Calculated properties

With SevenNet-0 (machine-learned potential), we obtain for GaGeO₃ [#162] (-1.2% strain applied along the [112̄0] axis) an E(ε) − E(0) of 0.972 meV/atom and a uniaxial stress (+ tensile, − compressive) of -1.997 GPa.